Calculated properties

Experimentally, PdTe (P63/mmc) has a cohesive energy of 626 kJ/mol, or 3.24 eV per atom (heats of formation). Experimentally, PdTe (kotulskite, nickeline type, P63/mmc) has a density of 9.18 g/cm³.
Q: What does r²SCAN give for PdTe [P4₂/mmc]?
A: The density is 7.12 g/cm³, the energy above competing phases is 83 meV/atom, the cohesive energy is 3.48 eV/atom and the states at Fermi level is 0.14 per eV per atom.

Task: estimate the r²SCAN result for La2Cr2B3 [C2/m].
Answer: density 5.55 g/cm³, energy above competing phases 92 meV/atom, cohesive energy 5.03 eV/atom and states at Fermi level 0.55 per eV per atom

Task: estimate the r²SCAN result for Ca₃AlAs₃ [Pnma].
Answer: density 3.59 g/cm³, energy above competing phases -30 meV/atom and cohesive energy 3.90 eV/atom

Q: What does r²SCAN give for Cr₂Ga₃Si [C2]?
A: The density is 6.48 g/cm³, the energy above competing phases is 146 meV/atom, the cohesive energy is 3.37 eV/atom and the states at Fermi level is 0.40 per eV per atom.